Crystal & Space group & Method & Electrons per atom (filled shells, Cu 3d) & Band centre from the Fermi level (filled shells, Cu 3d) [eV] & Electrons per atom (filled shells, Te 5s) & Band centre from the Fermi level (filled shells, Te 5s) [eV] & Electrons per atom (filled shells, Te 5p) & Band centre from the Fermi level (filled shells, Te 5p) [eV] \\
\hline
Cu$_4$S$_2$SeTe & I-4 & r2SCAN & 9.6 & -2.73 & 1.8 & -11.43 & 4.4 & -2.87 \\